{"compound": "triclinic Yb2(C2O4)(HPO3)2·4H2O(1 0 0) surface", "space_group": "P-1, triclinic", "system": "OH (out of OH2) termination above H (out of OH2) and O, from the bulk band edges", "method": "DFT-HSE06", "ionization potential (IP) [eV]": 8.55}
{"compound": "CsMn2V2O7Cl", "space_group": "Pma2", "system": "(001) surface, ending in Mn over Cl, from the bulk band edges", "method": "r2SCAN+U", "ionization potential (IP) [eV]": 5.20}
{"compound": "triclinic Sr2Cr3O8(0 1 0) surface", "space_group": "P-1, triclinic", "system": "O termination above O and Sr, from the bulk band edges", "method": "r2SCAN+U", "ionization potential (IP) [eV]": 4.54}
{"compound": "monoclinic ditin trisulfide(1 0 0) surface", "space_group": "P21/m, monoclinic", "system": "Sn termination above S, from the bulk band edges", "lab value": "Sn2S3 (Pnma): ionisation energy = 4.66 eV (single crystal, 300 K, XPS)", "method": "r2SCAN+rVV10", "ionization potential (IP) [eV]": 4.80}